formula  space group  method  remark  energy of mixing from BiSBr and BiSCl in the Pnma structure [meV/atom]
Bi4S4BrCl3  Pm  PBE+D3  doubtful: it includes the strain energy of another functional's geometry  1.819